HCl adsorbed on GaN(0001), with OH on three in four of the top Ga atoms and H2O on the rest, coverage 0.95 per nm², intact by ωB97M-V//r2SCAN+rVV10 (remark: not checked against measurements; the slab has an unscreened polarization field; the surface is metastable, as it has a lower form; at best metastable, as a reacted form is lower in r2SCAN+rVV10) => binding energy to the surface (negative if bound) -0.32 eV